r²SCAN+rVV10 gives a full inhibitor layer of bis(dimethylamino)dimethylsilane (bound by SiMe2(NMe2)2 + H* → SiC4H12N* + C2H7N) on methylated amorphous SiO2 (a model of SiOCH), with 2.8 Si-CH3 and 1.4 OH per nm² (1.45 nm² cell, 0.7 molecules per nm²) (remark: another form might fill its gaps; one patch of a glass that a learned potential made; the slab may have a lower form) a mean d(Si-O) of the bonds to the surface of 1.64 Å, an average Bader charge on each molecule's largest adsorbed fragment of 0.87 e and a change in the cell's dipole moment from the uninhibited surface (positive if its positive end points outward) of 0.16 e Å.
r²SCAN+rVV10 gives a full inhibitor layer of (dimethylamino)trimethylsilane (bound by SiMe3(NMe2) + H* → SiC3H9* + C2H7N) on OH-terminated amorphous InGaZnO4 (6.9 OH nm⁻²) (inhibitor coverage 3.4 nm⁻² (molecules), 1.16 nm² cell) (remark: one patch of a glass that a learned potential made; the slab has a lower form) a mean d(Si-O) of the bonds to the surface of 1.65 Å, an average Bader charge on each molecule's largest adsorbed fragment of 0.84 e and a change in the cell's dipole moment from the uninhibited surface (positive if its positive end points outward) of 0.00 e Å.